DFT results

Si2Ge4As3P3, two-dimensional structure by PET-OMAD-S (machine-learned potential) → enthalpy of mixing from the two-dimensional end members Ge2AsP and Si2AsP of the same structure type -1.858 meV atom⁻¹